First-principles data

compound; system; functional; DOS within ~0.4 eV of EF [states/eV per atom]
TaW2S4Se2; two-dimensional (2D) nanosheet; HSE06; 0.230